DFT results

Cd2Si2AsP3 in C2, (11-1) surface by r2SCAN meta-GGA → E_surf 0.76 J m-2
Ca3Mg5F16(410) in No. 13 by r2SCAN+rVV10 → E_surf 0.89 J m-2
PtGaSe(100) in No. 14 by r2SCAN meta-GGA → E_surf 0.60 J m-2
NaY2Al7C7(0001) in No. 160 by r2SCAN meta-GGA (remark: may be polar) → E_surf 0.67 J m-2